Simulation summary

| Compound | Space group | Case | Method | Remark | Highest phonon wavenumber at q = 0 (without LO–TO splitting) [cm-1] |
|---|---|---|---|---|---|
| ordered MoSi0.5Ge0.5 | Cmmm, #65 | - | PET-OMat-S (machine-learned potential) | without LO-TO splitting | 385 |
| Au2HgSnTe4 | I-42m, #121 | - | DFT-r2SCAN | without LO-TO splitting | 173 |
| Cu2ZnSiO4 | C2/m, #12 | - | DFT-r2SCAN | without LO-TO splitting | 785 |
| Sr3Sc2O6 | I4/mmm | +1.2% biaxial strain in the (001) plane | DFT-r2SCAN | without LO-TO splitting | 690 |